## monoclinic yttrium molybdenum oxide (Y2Mo4O15) (P2_1/c, No. 14), Nb_Mo defect, at (0.12, 0.1, 0.16), Wyckoff 4e, for the growth condition that minimizes the defect's E_f
r²SCAN with HSE06 band edges results
formation energy with Fermi level at valence band top (charge +2): 0.12 eV
formation energy with Fermi level at valence band top (charge 0): 2.49 eV
formation energy with Fermi level at valence band top (charge -1): 4.02 eV

## 1:2 ordered perovskite barium magnesium niobium oxide, Co_Mg defect, under the most favorable growth conditions for the defect
r²SCAN with HSE06 band edges results
remark: further charges may be stable
formation energy with Fermi level at valence band top (charge 0): -0.01 eV

## M'-yttrium orthotantalate, O_i defect, under the most favorable growth conditions for the defect
r²SCAN with HSE06 band edges results
formation energy with Fermi level at valence band top (charge +2): 1.01 eV

## monoclinic strontium vanadium nitride (Sr2VN3) (C2/c, No. 15), Si_V defect, under the most favorable growth conditions for the defect
r²SCAN with HSE06 band edges results
formation energy with Fermi level at valence band top (charge 0): 0.88 eV